First-principles data

rev-vdW-DF2 gives Ru(CH2CHCHCH2)(PhEt) adsorbed on Ru(0001) precovered with 10.1 H per nm² (1.59 nm² cell, PhEt: ethylbenzene) (remark: this method missed its lab check on clean surfaces; an adsorbate's ring lies on the surface, and has nearly left its metal; a bond is so stretched that an adsorbate may be little more than its pieces; the search may have missed a lower arrangement of the layer) a ΔE_ads relative to the clean surface (positive = weaker adsorption) of 0.69 eV.
rev-vdW-DF2 gives MoH2Cp2 adsorbed on Mo(110) precovered with 11.4 H per nm² (slab area 1.75 × 10⁻¹⁴ cm² per cell) (remark: this method missed its lab check on clean surfaces; an adsorbate's ring lies on the surface, and has nearly left its metal; an adsorbed state may be short-lived; it may split as it lands) a ΔE_ads relative to the clean surface (positive = weaker adsorption) of 1.06 eV.
optB88-vdW//rev-vdW-DF2 predicts that BH2* on Rh(111) at an acac precoverage of 1.9 nm⁻² (1.57 nm² cell, acac: acetylacetonate) (remark: the same calculation in rev-vdW-DF2 missed its lab check on clean surfaces; the clean surface's cell may differ in width) has a ΔE_ads relative to the clean surface (positive = weaker adsorption) of 0.05 eV.